1. protolysis reaction WCl₅(g) + (CH₃)₃CNH₂(g) → W((CH₃)₃CNH)Cl₄(g) + HCl(g): ωB97X-D3(BJ) ΔS_rxn at 298 K and 1 bar -28.5 J/(mol K), zero-point energy correction to the reaction enthalpy -10.4 kJ/mol
2. HfO₂:Ce (Pca2₁, Ce on 9.38% of cation sites), zero stress, single Hf₂₉Ce₃O₆₄ SQS, homogeneous polarization switching via Pbcm, O ions crossing the cation planes: DFT (PBEsol) (remark: the same calculation in r2SCAN+rVV10 missed its lab check; real films switch at far lower fields) homogeneous-switching coercive field from the path's steepest slope, forward 17.7 MV/cm, backward-switching intrinsic E_c, from the steepest gradient of the energy–polarization path 17.6 MV/cm
3. isolated Tc⁰–Sb⁰ atom pair, lowest-lying state found, central collision (b = 0), energy in the centre-of-mass frame: scalar-relativistic ωB97M-V (remark: not checked against measurements) internuclear separation at closest approach for E = 1000 eV 0.706 Å, internuclear separation at closest approach for E = 3000 eV 0.507 Å
4. otherwise hydrogen-terminated Si(110) surface, band of the bend of SiH bonded to Ge and two Si (2 modes per cell) at the reacting site before the step Si2H6(g) → Si2H5* + H* (at two bonded surface atoms (bare Ge and bare Ge)), A_cell = 1.3 nm²: r2SCAN+rVV10 harmonic wave number of the lowest-energy mode in the band 609 1/cm, harmonic vibrational frequency of the band's highest mode 639 1/cm